Calculated properties

Compound	Symmetry	Functional	Result
Cl6K3U	P21/c, #14	r2SCAN+U	shortest U–Cl distance 2.76 Å; shortest K–Cl distance 3.04 Å
FeMg3Rh4	Pmmm, #47	r²SCAN	shortest Fe–Rh distance 2.56 Å; shortest Mg–Rh distance 2.65 Å